Compound & Symmetry & System & Theory & Remark & Result \\
\hline
O-site N dopant in a-InGaZnO$_{4}$ (3 K/ps quench) & - & O site with bonds of 1.85 Å to Ga, 1.96 Å to Zn, and 2.16 and 2.38 Å to In before substitution & r2SCAN & a learned potential made the glass; not checked against measurements, and a related check on crystals missed; one site in one model & reaction energy E$_{r}$ for occupying the vacant O site from ½N$_{2}$ (charge state going from 0 to -1, electron chemical potential at the CBM, negative if downhill) -0.34 eV; reaction energy E$_{r}$ for occupying the vacant O site from ½N$_{2}$ (charge state going from +2 to -1, electron chemical potential at the CBM, negative if downhill) -1.59 eV \\
wurtzite GaN & P63mc & N on Ga's site, charge -1, spin 1/2, about Cs symmetry, nucleus: Ga with 4 N at 1.86 to 1.97 Å, 3.45 Å from the atom with the most spin & r2SCAN on HSE06 geometries & the isotropic part lacks core polarization; in a test radical the isotropic part was over 25% off the all-electron value & A$_{iso}$(⁶⁹Ga) -11.7 MHz; ⁶⁹Ga anisotropic hyperfine parameter b (A∥ = a + 2b) 0.62 MHz \\